{"formula": "Rb5Nb2S4Cl9", "sg": "Immm, #71", "xc": "r²SCAN+rVV10", "density-of-states mass of conduction electrons [mₑ]": 8.4, "NC (300 K) [per cm³]": 6.1e+20, "energy separation between the two lowest conduction bands [eV]": 0.38, "effective mass (holes) [mₑ]": 2.6, "effective hole mass for density of states calculations [mₑ]": 7.5, "Nv at 300 K [per cm³]": 5.2e+20}
{"formula": "Cs2UNp2Se6", "sg": "C2/m, #12", "xc": "r²SCAN+rVV10", "absolute value of the spin moment μS at the U site (SOC included) [μ_B]": 1.91, "absolute value of the spin moment μS at the Np site (SOC included) [μ_B]": 3.52}
{"formula": "Y4AsTeSe2", "sg": "P2/m", "xc": "r²SCAN+rVV10", "Y 4d orbital occupancy per atom": 2.2, "As 4s orbital occupancy per atom": 1.5, "occupied As 4s band center relative to the Fermi level [eV]": -11.58, "As 4p orbital occupancy per atom": 3.9, "occupied As 4p band center relative to the Fermi level [eV]": -3.45, "Te 5s orbital occupancy per atom": 1.6}
{"formula": "Nb3Rh2In3", "sg": "P-62m", "xc": "r2SCAN meta-GGA", "ε″ (interband, 0.5 eV)": 53, "ε″ (interband, 0.75 eV)": 64, "ε″ (interband, 1 eV)": 60, "ε″ (interband, 1.25 eV)": 45, "ε″ (interband, 1.5 eV)": 36, "ε″ (interband, 2 eV)": 23}
{"formula": "Sr2ErRuO6 double perovskite", "xc": "r²SCAN shifted to the HSE06 gap", "principal refractive index at 589 nm (11° from a)": 2.34, "index of refraction along b at a wavelength of 589 nm": 2.34, "index of refraction at 589 nm for light polarized 24° from the c-axis": 2.39}
{"formula": "Cs2NaBi", "sg": "P63/mmc, #194", "xc": "r²SCAN+rVV10", "E above hull [meV per atom]": 0.0, "cohesive energy Ec [eV/atom]": 1.84, "mass density [g cm⁻³]": 4.45, "ΔEf with SOC [eV/atom]": -0.525}
{"formula": "CsPa2F11", "sg": "Ibam, #72", "xc": "r2SCAN meta-GGA", "average net Bader charge per Cs atom [e]": 0.97, "average net Bader charge per Pa atom [e]": 3.30, "average net Bader charge per F atom [e]": -0.69}
{"formula": "NbMoPt14", "sg": "P4/mmm, #123", "xc": "r2SCAN meta-GGA", "shortest Mo–Pt distance [Å]": 2.74, "shortest Nb–Pt distance [Å]": 2.75, "minimum Pt–Pt interatomic distance [Å]": 2.75}
{"formula": "K2ReI4Cl2", "sg": "C2/m, #12", "xc": "r²SCAN+rVV10 shifted to the HSE06 gap", "static refractive index n(0)": 2.13, "high-frequency dielectric constant": 4.53, "real part of the complex refractive index at 589 nm": 2.33, "long-wavelength birefringence": 0.211, "refractive-index anisotropy at 589 nm": 0.359, "photon energy hν at the 1 per micron onset of direct absorption [eV]": 2.52}
{"formula": "AgIn2Al", "sg": "R3m, #160", "xc": "r2SCAN meta-GGA", "σ_abs/V for a small spherical nanoparticle in water at λ = 400–700 nm [μm²/μm³]": 4.9, "σ_abs/V for a small spherical nanoparticle in water at λ = 700–1350 nm [μm²/μm³]": 1.7}
{"formula": "Hf8Ni3Ag", "sg": "P4/mmm", "xc": "r2SCAN meta-GGA", "shortest Hf–Ni distance [Å]": 2.75, "shortest Hf–Ag distance [Å]": 3.00}
{"formula": "EuZn2Sb2", "sg": "P-3m1, #164", "xc": "r²SCAN+rVV10", "N(EF) [per eV per atom]": 0.12}